Simulation summary

With r²SCAN, we obtain for F substituting for O (2-fold site) in GdSeO3Cl (Pnma) (1 in 12) a net spin magnetization integrated over the cell of 29 Bohr magnetons and a highest spin moment of any atom of 6.919 Bohr magnetons.
With GGA-PBEsol, we obtain for Pt2NiCu9 (P-3m1) a second-order elastic constant C33 of 311.8 GPa, a second-order elastic constant C44 of 50.04 GPa, a Voigt-Reuss-Hill Poisson ratio ν_VRH of 0.358, a longitudinal acoustic velocity (polycrystalline average) of 4.812 km/s, a shear sound speed (polycrystalline) of 2.265 km/s and a Debye temperature (elastic) of 332.1 K.
With HSEsol, we obtain for Te substituting for Se (next to 1 Nb and 2 Zr) in a sheet of Zr2NbSe6 (1 in 18) a N(E) within ~0.4 eV of E_F of 0.337 states/eV per atom.
With GGA-PBEsol, we obtain for ZrNiIr (Imma) (remark: doubtful: the cell and its end members may not have kept one structure) a mixing energy relative to ZrNi2 and ZrIr2 in the Fd-3m structure of -91.52 meV atom⁻¹.
With r²SCAN, we obtain for substitutional Mg on the Sc site in ScZn2 (P-62m) (1 in 9) a substitution energy of 0.94 eV.
Calculations on the NbVO5 (0 1 0) surface (P21/m) (3.7 Å film) with PBEsol+U (remark: doubtful: it includes the strain energy of another functional's geometry) yield a specific surface energy of 0.64 J/m2.
With r2SCAN+rVV10, we obtain for the W4C3 (11-20) surface (R-3m) (7.5 Å film) a WF of 4.66 eV.
Calculations on neutral Pt on the Ru site in RuRh2Pt (I-4m2) (32-atom cell) with GGA-PBEsol yield a N(E) within ~0.4 eV of E_F of 1.235 states/eV per atom.
With r²SCAN, we obtain for Ca2IrZn6 (P-3m1) a ΔH_f of -0.33 eV per atom.
With GGA-PBEsol, we obtain for the Tl6SePo2 (1 0 0) surface (C2/m) (8.9 Å film) an average nearest-neighbour interatomic distance of 3.069 Å, a vertical distance between the film's topmost and bottommost nuclei of 6.428 Å and a shortest interatomic distance of 2.962 Å.
Calculations on substitutional Zn on the Al site in Pt2CuAl (P4/mmm) (1 in 8) with r²SCAN yield a substitution energy of 1.11 eV.
Calculations on a neutral B vacancy in Al3BP2As2 (Pmm2) (72-atom cell, from the pure elements) with MACE-MPA-0+D3(BJ) (machine-learned potential) yield a formation energy of 0.76 eV.
With MS-B86bl, we obtain for Mo substituting for Nb in Ta4NbCN4 (P3m1) (1 in 4) (remark: doubtful: it includes the strain energy of another functional's geometry) a substitution energy of 0.46 eV.
With PET-OMat-S+D3(BJ) (machine-learned potential), we obtain for the Mg2ZnN2 (1 1 0) surface (I4/mmm) (6.6 Å film) a specific surface energy of 0.97 J/m2.
With r²SCAN, we obtain for the (001) surface of Y2HfO5 (Cmcm) (16.1 Å film) a specific surface energy of 1.45 J/m2.
Calculations on the (100) surface of BaCuAs (I41md) (4.4 Å film) with optPBE-vdW yield an ionization potential of 2.29 eV.
With GGA-PBEsol, we obtain for a (010) film of LaRu2B2 (about 9 Å thick, with Nd for the outermost La) an average nearest-neighbour interatomic distance of 2.195 Å, a thickness between the outermost atoms of 7.495 Å and a nearest-neighbour separation between a substitutional atom and the host film of 2.882 Å.
Calculations on the ordered In0.5Ga1.5NAs (11-20) surface (R3m) (5.4 Å film) with GGA-PBEsol yield an ionization potential of 4.93 eV.
With GGA-PBEsol, we obtain for Sc2Ge2O7 (Fd-3m) a ΔH_f of -2.67 eV per atom.
Calculations on substitutional P on the O site (site 2 of 3) in Sr3Hf2O7 (Ccce) (1 in 14) with r2SCAN+D3(BJ) yield a substitution energy of 6.38 eV.
With PET-OMAD-S (machine-learned potential), we obtain for Ru4Rh5 (I4/mmm) a ΔH_f of 0.04 eV per atom.
Calculations on substitutional W on the Cr site in Hf2TiCrN4 (I-4m2) (1 in 4) with N12 (remark: doubtful: it includes the strain energy of another functional's geometry) yield a substitution energy of 0.72 eV.
With vdW-DF3-opt2, we obtain for Hf6PdIn2 (P-62m) a N(E) within ~0.4 eV of E_F of 0.991 states/eV per atom.
Calculations on MoAl5 (R-3c) with GGA-PBEsol yield a N(E) within ~0.4 eV of E_F of 0.262 states/eV per atom.
With MS1, we obtain for a sheet of InSnCrF6 (P3) (2 layers) a highest spin moment of any atom of 2.845 Bohr magnetons.
Calculations on P substituting for Te in Sc2Pd9Te (P4/mmm) (1 in 4) with PET-OMAD-S (machine-learned potential) yield a substitution energy of -0.13 eV.
With HSE, we obtain for the Mo5Ag (1 0 0) surface (P2/m) (5.3 Å film) a N(E) within ~0.2 eV of E_F of 0.552 states/eV per atom.
Calculations on substitutional Cd on the Ga site in SrAu2ZnGa (I-4m2) (1 in 5) with r²SCAN yield a cell length a of 4.372 Å, a cell length c of 11.43 Å, an average distance from the dopant site to its 4 nearest neighbors of 2.768 Å and a relative change in volume per atom of 1.231 %.
With PET-OMAD-S (machine-learned potential), we obtain for substitutional Mo on the Pd site (10-fold site) in Pd3S (Cmcm) (1 in 24) a substitution energy of 0.40 eV.
With GGA-PBEsol, we obtain for CoPd4Pt4 (Cm) an average volume per atom of 14.4 Å³ per atom.
Calculations on Bi substituting for W (site 1 of 3) in NbW3Se7Te (P3m1) (1 in 9) with r2SCAN+D3(BJ) yield a N(E) within ~0.4 eV of E_F of 0.315 states/eV per atom.
With r2SCAN+SOC, we obtain for substitutional Al on the Si site (next to 6 Co, 1 Mo and 6 Si) in MoCo3Si4 (R3) (1 in 16) (remark: doubtful: it includes the strain energy of another functional's geometry) a substitution energy of 0.02 eV.